Computed values

Q: What does MS-PBEl give for Pd3In2Sn3 in R-3m, #166?
A: The D(E) averaged from about 0.2 eV below to about 0.2 eV above E_F is 0.353 states/eV per atom.